Simulation summary

Calculations on vacant O site in amorphous In–La oxide (In:La = 5:1) with HSE06 (remark: a learned potential made the glass; probably too shallow; leaves out levels buried in the valence band; some of its traps are shallow in r2SCAN, and may ionise in a larger cell) yield a standard deviation across sites of the occupied Kohn–Sham defect state energy, in the 0 charge state of 0.41 eV. With HSE06 (relaxed in HSE06), we obtain for V_O in a-In-Ga-Zn-O (In:Ga:Zn = 5:1:3) (remark: a learned potential made the glass; probably too shallow; leaves out levels buried in the valence band; some of its traps are shallow in r2SCAN, and may ionise in a larger cell) a standard deviation across sites of the occupied Kohn–Sham defect state energy, in the 0 charge state of 0.27 eV. Calculations on an O vacancy in amorphous In-Ga-Mg oxide (In:Ga:Mg = 1:1:1) with HISS (remark: a learned potential made the glass; leaves out levels buried in the valence band) yield a standard deviation across sites of the occupied Kohn–Sham defect state energy, in the 0 charge state of 0.51 eV. With r2SCAN, we obtain for interstitial H in amorphous Ga-Sn oxide (Ga:Sn = 1:1) (remark: a learned potential made the glass; not checked against measurements; leaves out levels buried in the valence band; some of its traps are shallow in r2SCAN, and may ionise in a larger cell) a site standard deviation of the occupied KS defect level for hydroxyl plus two trapped electrons at charge -1 of 0.36 eV. Calculations on an O vacancy occupied by a single H atom in amorphous In-W-Zn-O (In:W:Zn = 3:1:2) with HISS (remark: a learned potential made the glass; not checked against measurements; leaves out levels buried in the valence band) yield a standard deviation across sites of the occupied Kohn–Sham defect state energy, in the -1 charge state of 0.39 eV.